First-principles data

| crystal | space group | system | theory | remark | result | lab value |
|---|---|---|---|---|---|---|
| zinc indium telluride | P-42m | - | DD-r2SCANH | - | calculated smallest direct gap 1.648 eV | ZnIn2Te4 (phase not stated): smallest direct gap 1.87 eV (300 K, unpolarized reflection) |
| Na2LiAlI4 | I4/mmm | - | DFT (PBEsol) | - | calculated smallest direct gap 0.815 eV | - |
| SSeSn | I41md | +0.5% uniaxial strain along [110] | WC | - | calculated smallest direct gap 0.729 eV | - |
| ZnSnSe3 | R-3 | - | DFT (LDA) | - | calculated smallest direct gap 0.404 eV | - |
| AgOTe | P1 | -3% biaxial strain in the (001) plane | DFT (LDA) | doubtful: the gap is so narrow that the bands may be crossed or inverted | calculated smallest direct gap 0.886 eV | - |
| calcium indium aluminum sulfide CaInAlS4 | Cmcm | - | mTASK | - | calculated smallest direct gap 3.170 eV | - |
| Cu2HgSiSeTe3 | Cm | - | hybrid DFT (HSE06) | - | calculated smallest direct gap 0.830 eV | - |
| BiCd3ClI2 | Pm | - | EV93 | - | calculated smallest direct gap 0.346 eV | - |
| silicon carbide | P3m1 | - | HSEsol | - | calculated smallest direct gap 3.808 eV | SiC (3C, F-43m): smallest direct gap 6.0 eV (298 K) |
| Pb3SnO6 | R-3 | +1% uniaxial strain along [11-20] | hybrid DFT (HSE06) | - | calculated smallest direct gap 2.429 eV | - |
| tin zinc sulfide SnZnS2 | P63mc | - | GW (G0W0 from HSE06) | - | calculated smallest direct gap 2.537 eV | - |
| scheelite-type lutetium orthovanadate | I41/a | +0.5% biaxial strain in the (110) plane | DFT (PBEsol) | - | calculated smallest direct gap 2.522 eV | unstrained LuVO4 (I41/amd): band gap 3.8 eV (single crystal) |
| Mg3BN3 | P4/mmm | -1% biaxial strain in the (001) plane | N12-SX | - | calculated smallest direct gap 1.768 eV | - |
| titanium ruthenium iron germanide TiRuFeGe | F-43m | - | DFT (PBEsol) | doubtful: the gap is so narrow that the bands may be crossed or inverted | calculated smallest direct gap 0.129 eV | - |
| ordered Sn0.25Ge0.125Si0.625 | Cmm2 | - | hybrid DFT (HSE06) | - | calculated smallest direct gap 0.696 eV; hole mass (harmonic mean over directions) 0.161 m_e; shear modulus (Hill average) 51.98 GPa; Young's modulus (Hill average) 127.2 GPa; Poisson's ratio (Hill average) 0.224; Vickers hardness (empirical estimate) 7.849 GPa | - |
| niobium(V) oxide | C2/m | -0.8% uniaxial strain along [100] | hybrid DFT (HSE06) | - | calculated smallest direct gap 4.144 eV | unstrained Nb2O5 (orthorhombic, Pbam): band gap 3.5 eV |